Calculated properties

Task: estimate the HISS result for a 2D slab of Ga₂SeS (P2/m) (1-layer).
Answer: E_vac − E_VBM 6.82 eV